DFT results

Within r²SCAN+U, NaMoF6 [C2/m] is found to have a mean Bader basin volume (Na) of 8.2 Å³, a mean Bader basin volume (Mo) of 8.9 Å³ and a mean Bader basin volume (F) of 17.0 Å³.

Within r²SCAN+U, KVO(PO₄) [No. 33] is found to have a mean Bader basin volume (K) of 19.8 Å³, a mean Bader basin volume (V) of 7.0 Å³, a mean Bader basin volume (P) of 2.8 Å³ and a mean Bader basin volume (O) of 15.0 Å³.

Within r²SCAN+rVV10, C14H20N2O [P-1] is found to have a mean Bader basin volume (C) of 7.8 Å³, a mean Bader basin volume (H) of 6.6 Å³, a mean Bader basin volume (O) of 18.5 Å³ and a mean Bader basin volume (N) of 10.8 Å³.

Within r²SCAN+U+rVV10, C₂H₇K₂NO₁₃V₂ [No. 2] is found to have a mean Bader basin volume (K) of 19.9 Å³, a mean Bader basin volume (V) of 6.5 Å³, a mean Bader basin volume (C) of 6.3 Å³, a mean Bader basin volume (O) of 14.5 Å³, a mean Bader basin volume (N) of 12.4 Å³ and a mean Bader basin volume (H) of 3.2 Å³.

Pt2ZnGa [P4/mmm] was studied in r2SCAN, where its mean Bader basin volume (Pt) equals 18.3 Å³, its mean Bader basin volume (Zn) equals 10.1 Å³ and its mean Bader basin volume (Ga) equals 10.9 Å³.

Sc₂Mg₅Al [No. 38] was studied in r2SCAN, where its mean Bader basin volume (Sc) equals 16.5 Å³, its mean Bader basin volume (Mg) equals 17.8 Å³ and its mean Bader basin volume (Al) equals 45.5 Å³.

Within r2SCAN, Sc₆Mn₅Al₇ [No. 193] is found to have a mean Bader basin volume (Sc) of 12.6 Å³, a mean Bader basin volume (Mn) of 21.2 Å³ and a mean Bader basin volume (Al) of 19.4 Å³.

CsCl-type GdCd was studied in r2SCAN, where its mean Bader basin volume (Gd) equals 21.9 Å³ and its mean Bader basin volume (Cd) equals 31.2 Å³.

Within r²SCAN+rVV10, CsPbInSe₃ [No. 63] is found to have a mean Bader basin volume (Cs) of 39.6 Å³, a mean Bader basin volume (Pb) of 25.3 Å³, a mean Bader basin volume (In) of 20.3 Å³ and a mean Bader basin volume (Se) of 39.5 Å³.

Within r2SCAN, TiSi2O6 [Pbca] is found to have a mean Bader basin volume (Ti) of 7.0 Å³, a mean Bader basin volume (Si) of 2.7 Å³ and a mean Bader basin volume (O) of 15.2 Å³.

Within r²SCAN+rVV10, Ca₂CeThAs₄ [No. 10] is found to have a mean Bader basin volume (Ca) of 14.4 Å³, a mean Bader basin volume (Ce) of 20.5 Å³, a mean Bader basin volume (Th) of 22.9 Å³ and a mean Bader basin volume (As) of 35.5 Å³.

Ti₆Rh₇Ga₁₆ [No. 225] was studied in r2SCAN, where its mean Bader basin volume (Ti) equals 11.8 Å³, its mean Bader basin volume (Rh) equals 19.1 Å³ and its mean Bader basin volume (Ga) equals 14.7 Å³.

Within r²SCAN+U, ScTi₂O₅ [No. 9] is found to have a mean Bader basin volume (Sc) of 8.4 Å³, a mean Bader basin volume (Ti) of 7.7 Å³ and a mean Bader basin volume (O) of 13.3 Å³.

LuB₂C [No. 55] was studied in r2SCAN, where its mean Bader basin volume (Lu) equals 12.5 Å³, its mean Bader basin volume (B) equals 7.2 Å³ and its mean Bader basin volume (C) equals 13.4 Å³.

C14 TiMn₂ was studied in r2SCAN, where its mean Bader basin volume (Ti) equals 11.5 Å³ and its mean Bader basin volume (Mn) equals 15.5 Å³.

HfPd₄Zn₂Ga [No. 123] was studied in r2SCAN, where its mean Bader basin volume (Hf) equals 12.6 Å³, its mean Bader basin volume (Pd) equals 17.9 Å³, its mean Bader basin volume (Zn) equals 12.1 Å³ and its mean Bader basin volume (Ga) equals 12.5 Å³.

Within r²SCAN+rVV10, C₁₀H₂₂MgN₄O₁₆P₄ [No. 2] is found to have a mean Bader basin volume (N) of 12.4 Å³, a mean Bader basin volume (H) of 3.4 Å³, a mean Bader basin volume (Mg) of 4.6 Å³, a mean Bader basin volume (C) of 9.0 Å³, a mean Bader basin volume (P) of 3.5 Å³ and a mean Bader basin volume (O) of 16.8 Å³.

Within r²SCAN+U, LiFe(HPO₃)₂ [No. 122] is found to have a mean Bader basin volume (Li) of 3.2 Å³, a mean Bader basin volume (Fe) of 7.5 Å³, a mean Bader basin volume (H) of 10.5 Å³, a mean Bader basin volume (P) of 3.7 Å³ and a mean Bader basin volume (O) of 16.2 Å³.

Mg₂CoIrAs₂ [No. 72] was studied in r2SCAN, where its mean Bader basin volume (Mg) equals 6.0 Å³, its mean Bader basin volume (Co) equals 12.9 Å³, its mean Bader basin volume (Ir) equals 21.6 Å³ and its mean Bader basin volume (As) equals 25.7 Å³.

Within r2SCAN, Ba2CaWO6 [C2/m] is found to have a mean Bader basin volume (Ba) of 22.9 Å³, a mean Bader basin volume (Ca) of 10.9 Å³, a mean Bader basin volume (W) of 8.4 Å³ and a mean Bader basin volume (O) of 13.9 Å³.

LiSr₂CoN₂ [No. 136] was studied in r2SCAN, where its mean Bader basin volume (Li) equals 4.0 Å³, its mean Bader basin volume (Sr) equals 19.1 Å³, its mean Bader basin volume (Co) equals 24.3 Å³ and its mean Bader basin volume (N) equals 19.7 Å³.

Ca₂Cd₂As₃ [No. 12] was studied in r2SCAN, where its mean Bader basin volume (Ca) equals 14.5 Å³, its mean Bader basin volume (Cd) equals 21.4 Å³ and its mean Bader basin volume (As) equals 32.6 Å³.

Within r²SCAN+rVV10, Sr₃BiP [No. 14] is found to have a mean Bader basin volume (Sr) of 22.7 Å³, a mean Bader basin volume (Bi) of 60.4 Å³ and a mean Bader basin volume (P) of 45.6 Å³.

AgMgInF6 [P42nm] was studied in r2SCAN, where its mean Bader basin volume (Ag) equals 19.1 Å³, its mean Bader basin volume (Mg) equals 4.6 Å³, its mean Bader basin volume (In) equals 11.4 Å³ and its mean Bader basin volume (F) equals 14.9 Å³.

K₂AgP₄O₁₂ [No. 9] was studied in r2SCAN, where its mean Bader basin volume (K) equals 20.4 Å³, its mean Bader basin volume (Ag) equals 15.8 Å³, its mean Bader basin volume (P) equals 3.0 Å³ and its mean Bader basin volume (O) equals 16.6 Å³.

Cs₂AlPu₃O₁₂ [No. 12] was studied in r²SCAN+U, where its mean Bader basin volume (Cs) equals 37.5 Å³, its mean Bader basin volume (Al) equals 3.2 Å³, its mean Bader basin volume (Pu) equals 13.6 Å³ and its mean Bader basin volume (O) equals 15.1 Å³.

YMg₅Au₂ [No. 71] was studied in r2SCAN, where its mean Bader basin volume (Y) equals 18.7 Å³, its mean Bader basin volume (Mg) equals 10.9 Å³ and its mean Bader basin volume (Au) equals 49.7 Å³.

RhZn₄Ga [No. 15] was studied in r2SCAN, where its mean Bader basin volume (Rh) equals 18.1 Å³, its mean Bader basin volume (Zn) equals 13.4 Å³ and its mean Bader basin volume (Ga) equals 14.4 Å³.

Within r2SCAN, CaZn2Ge2 [P4/nmm] is found to have a mean Bader basin volume (Ca) of 14.5 Å³, a mean Bader basin volume (Zn) of 16.4 Å³ and a mean Bader basin volume (Ge) of 24.1 Å³.

BaSr₂Ag₂ [No. 127] was studied in r2SCAN, where its mean Bader basin volume (Ba) equals 42.5 Å³, its mean Bader basin volume (Sr) equals 25.8 Å³ and its mean Bader basin volume (Ag) equals 43.3 Å³.

Within r²SCAN+rVV10, Ba₃Pd [No. 44] is found to have a mean Bader basin volume (Ba) of 47.8 Å³ and a mean Bader basin volume (Pd) of 46.5 Å³.

Within r2SCAN, Hf₄Ni₂Ga₅ [No. 10] is found to have a mean Bader basin volume (Hf) of 14.6 Å³, a mean Bader basin volume (Ni) of 15.5 Å³ and a mean Bader basin volume (Ga) of 19.1 Å³.